* CsAl2F7 (Pmma): r²SCAN+rVV10 shear modulus 39.4 GPa, E 97.3 GPa
* Ta2MoRe (Fm-3m): r2SCAN meta-GGA shear modulus 123 GPa, E 321 GPa
* Gd3Sn (Pm-3m): r2SCAN meta-GGA shear modulus 32 GPa, E 80 GPa
* RbBi2CuTe2Se2 (Cmcm): r²SCAN+rVV10 shear modulus 17 GPa, E 44 GPa